Simulation summary

BaSrMo2O6 in Fm-3m by r2SCAN+rVV10 → density of states within about 0.2 eV of the Fermi level 0.346 states/eV per atom
alpha-elemental tin, under biaxial strain of +1% in the (111) plane, other dimensions fixed by r²SCAN → density of states within about 0.2 eV of the Fermi level 0.024 states/eV per atom
As1 Cu3 P1 in P-6m2 by GGA-PBEsol → density of states within about 0.2 eV of the Fermi level 0.745 states/eV per atom
TiN (titanium(III) nitride) in Fm-3m, in the TiC lattice by r²SCAN → density of states within about 0.2 eV of the Fermi level 0.452 states/eV per atom, mean Fermi velocity 6.728 10⁵ m/s
Ge2 Ir1 Pt3 Si2 in Pm by r²SCAN → density of states within about 0.2 eV of the Fermi level 0.241 states/eV per atom
Hg2 La1 in P6/mmm, -2% biaxial strain parallel to (0001) by r²SCAN → density of states within about 0.2 eV of the Fermi level 0.756 states/eV per atom, mean Fermi velocity 4.543 10⁵ m/s, energy relative to the unstrained cell 8.044 meV/atom, mean in-plane stress, positive in tension -2.519 GPa
As1 Fe6 Sn1 in P-6m2, -3% biaxial strain parallel to (0001) by GGA-PBE → density of states within about 0.2 eV of the Fermi level 0.674 states/eV per atom, spin polarisation near the Fermi level -8.29 %, largest spin moment on one atom 2.366 μB, energy relative to the unstrained cell 19.80 meV/atom, mean in-plane stress, positive in tension -8.181 GPa
Au1 In3 in C2/m, -2.25% biaxial strain parallel to (001) by LDA → density of states within about 0.2 eV of the Fermi level 0.393 states/eV per atom
Au3 Pd3 Sn2 in Pmm2 by GGA-PBE → density of states within about 0.2 eV of the Fermi level 0.444 states/eV per atom
η-AuSn4 in Ccce by GGA-PBEsol → density of states within about 0.2 eV of the Fermi level 0.443 states/eV per atom
As1 Ba1 Ni2 Sb1 in I4mm, +3% strain applied along the [001] axis by r²SCAN → density of states within about 0.2 eV of the Fermi level 0.680 states/eV per atom
WP (tungsten monophosphide) in P-6m2 by r²SCAN → density of states within about 0.2 eV of the Fermi level 0.364 states/eV per atom, mean Fermi velocity 7.027 10⁵ m/s
C11b moly disilicide by GGA-PBE → density of states within about 0.2 eV of the Fermi level 0.088 states/eV per atom, energy relative to the P6222 structure -25.83 meV/atom
Si4 Ti1 V1 Zr2 in Pmmm, under an applied pressure of 7.5 GPa by GGA-PBE → density of states within about 0.2 eV of the Fermi level 0.513 states/eV per atom
VC in P63/mmc by GGA-PBE → density of states within about 0.2 eV of the Fermi level 0.689 states/eV per atom, mean Fermi velocity 3.663 10⁵ m/s
face-centered cubic iridium by LDA → density of states within about 0.2 eV of the Fermi level 0.943 states/eV per atom, mean Fermi velocity 7.771 10⁵ m/s
cubic titanium(II) hydride by LDA → density of states within about 0.2 eV of the Fermi level 0.578 states/eV per atom, mean Fermi velocity 1.924 10⁵ m/s
Fe1 Ir2 Sn3 in Cmmm by r²SCAN → density of states within about 0.2 eV of the Fermi level 0.548 states/eV per atom, spin polarisation near the Fermi level -5.73 %, largest spin moment on one atom 2.401 μB
Pt1 Se4 Ta1 in P2/m by GGA-PBE → density of states within about 0.2 eV of the Fermi level 0.522 states/eV per atom
B82 Ni2In, under an applied pressure of 8 GPa by rev-vdW-DF2 → density of states within about 0.2 eV of the Fermi level 0.636 states/eV per atom
Ag1 Gd1 Pb1 in P63/mmc by GGA-PBE (remark: doubtful) → density of states within about 0.2 eV of the Fermi level 0.713 states/eV per atom, spin polarisation near the Fermi level -41.48 %
Ag1 La3 in P63/mmc, under an applied pressure of 2 GPa by AM05 → density of states within about 0.2 eV of the Fermi level 1.193 states/eV per atom
Pt6InBi in P4/mmm, +1.5% uniaxial strain along [001] by LDA → density of states within about 0.2 eV of the Fermi level 0.417 states/eV per atom
Ge1 Ni1 Pt1 in P3m1 by r²SCAN → density of states within about 0.2 eV of the Fermi level 0.447 states/eV per atom
As3 P1 Sn6 in R-3m by LDA (remark: doubtful) → density of states within about 0.2 eV of the Fermi level 0.279 states/eV per atom
Si4 Ti2 V1 W1 in Pmm2, under biaxial strain of -2.25% in the (001) plane, other dimensions fixed by GGA-PBE → density of states within about 0.2 eV of the Fermi level 0.533 states/eV per atom, energy relative to the unstrained cell 20.87 meV/atom, mean in-plane stress, positive in tension -10.63 GPa
Pd (palladium) in Fm-3m by GGA-PBE → density of states within about 0.2 eV of the Fermi level 2.236 states/eV per atom, mean Fermi velocity 2.721 10⁵ m/s, shear modulus (Hill average) 40.18 GPa, Young's modulus (Hill average) 111.8 GPa, elastic constant C11 196.3 GPa, elastic constant C12 157.0 GPa [experimental value: shear modulus 48.1 GPa (293 K), Young's modulus 117 GPa (99.5% purity), C11 221 GPa (fcc, single crystal), C12 177.1 GPa (single crystal, 293 K, ultrasonic)]
Cr1 P2 V1 in P-3m1 by GGA-PBE → density of states within about 0.2 eV of the Fermi level 0.468 states/eV per atom, mean Fermi velocity 3.085 10⁵ m/s
Mo1 S2 Te2 V1 in P-6m2, in the WMoS2Te2 lattice by r2SCAN+rVV10 → density of states within about 0.2 eV of the Fermi level 0.386 states/eV per atom, spin polarisation near the Fermi level 11.42 %, largest spin moment on one atom 1.240 μB
Ge2 Ni1 Pd1 in Pmn21, +1% strain applied along the [001] axis by LDA → density of states within about 0.2 eV of the Fermi level 0.342 states/eV per atom
TaRu3N4 in P-3m1, on the lattice of TaMo3N4 by WC → density of states within about 0.2 eV of the Fermi level 0.860 states/eV per atom
C1 Hf1 N1 Nb1 in R3m, -1% strain applied along the [0001] axis by GGA-PBE → density of states within about 0.2 eV of the Fermi level 0.339 states/eV per atom, mean Fermi velocity 6.566 10⁵ m/s, energy relative to the unstrained cell 1.335 meV/atom, uniaxial stress, positive in tension -3.608 GPa